{"formula": "DyFe₂Co₉", "sg": "P4/mbm, No. 127", "xc": "r2SCAN meta-GGA", "energy of formation [eV per atom]": -0.1}
{"formula": "Mn₂Sb₂O₇ (manganese pyroantimonate)", "sg": "P3₁21, No. 152", "xc": "r2SCAN+U", "remark": "the magnetic order is undecided", "largest atomic moment [μB]": 4.32, "magnetisation [T]": 0.00, "lead of parallel spins over the best other order [meV per magnetic atom]": -7}
{"formula": "KBa3Hf2Nb2O12", "sg": "P4/mmm", "xc": "r2SCAN+rVV10", "plasma frequency along b [eV]": 2.53, "plasma frequency along c [eV]": 0.23, "highest plasma frequency of any direction [eV]": 2.53}
{"formula": "SrCaCo₂N₂", "sg": "Pmmm, No. 47", "xc": "r2SCAN meta-GGA", "volume [Å³ per atom]": 16}
{"formula": "MgAl3SiP5", "sg": "P1", "case": "temperature: 300", "xc": "Boltzmann equation in PET-MAD, on a structure that the potential relaxed and DFT didn't", "mean lattice thermal conductivity at 300 K by the Boltzmann equation in a learned potential [W/(m K)]": 42.97, "lattice thermal conductivity in its best direction at 300 K by the Boltzmann equation in a learned potential [W/(m K)]": 44.64, "lattice thermal conductivity in its worst direction at 300 K by the Boltzmann equation in a learned potential [W/(m K)]": 41.51, "ratio of the best direction's lattice thermal conductivity to the worst's at 300 K by the Boltzmann equation in a learned potential": 1.08, "mean lattice thermal conductivity with one isotope of each element at 300 K by the Boltzmann equation in a learned potential [W/(m K)]": 43.62, "mean width of the phonons, as a share of their frequency, at 300 K by the Boltzmann equation in a learned potential [%]": 0.38}
{"formula": "Sc₃B₃N", "sg": "Cmcm, No. 63", "case": "spin-orbit: if heavy", "xc": "r2SCAN meta-GGA", "resistivity at 300 K of a square wire 8 nm wide in r2SCAN, with any correction for spin-orbit coupling [μΩ cm]": 23.4}
{"formula": "KCu₃O₂", "sg": "P3̄m1, No. 164", "case": "(0001)-oriented surface", "xc": "r2SCAN+rVV10", "ionization potential [eV]": 2.5}
{"formula": "CsAg₃Hg₂SnAs₄Se₁₂", "sg": "C2, No. 5", "xc": "r2SCAN+rVV10", "computed band gap [eV]": 1.2}